Computed values

When orthorhombic Hf2TiSnO8 (Immm) is calculated with DFT-r2SCAN (remark: doubtful: it includes the strain energy of another functional's geometry), the energy of mixing from HfTiO4 and HfSnO4 in the Cmmm structure is 15.19 meV/atom.